TaS2, freestanding sheet / r²SCAN+rVV10 / near-Fermi-level density of states (DOS, window half-width ≈ 0.2 eV): 0.519 states/eV per atom
B2S2Te, freestanding sheet, double layer, interlayer rotation 180°, S–S eclipsed across the interface / GGA-PBE / near-Fermi-level density of states (DOS, window half-width ≈ 0.2 eV): 0.290 states/eV per atom
NbS2, sheet, two layers, parallel, S over Nb / PBE+D3(BJ) / near-Fermi-level density of states (DOS, window half-width ≈ 0.2 eV): 0.582 states/eV per atom / bilayer binding energy: 0.499 J m⁻²
CoTe2, freestanding sheet, bilayer, parallel stacking, Te over Te / MS2 / near-Fermi-level density of states (DOS, window half-width ≈ 0.2 eV): 0.442 states/eV per atom